non-crystalline Ga<sub>2</sub>O<sub>3</sub>, Ga atom (neighbours O at 1.85, 1.89, 1.91 and 2.28 Å; H at 1.59 Å; nearest metal Ga at 2.91 Å; 1.59 Å from the defect) at an O vacancy holding one H (charge +1; as H on metal; the missing O was bonded to 3 Ga; nearest metals Ga at 1.8 Å, Ga at 2.0 Å, Ga at 2.3 Å, Ga at 3.1 Å and Ga at 3.2 Å)
functional: LAK ΔSCF on r2SCAN geometries
remark: not checked against measurements; a learned potential made the glass; without the cell's charged background, about 0.2 eV higher per unit of positive charge
Ga 2p chemical shift in binding energy, referenced to the average of all Ga sites in the defect-free film: -0.30 eV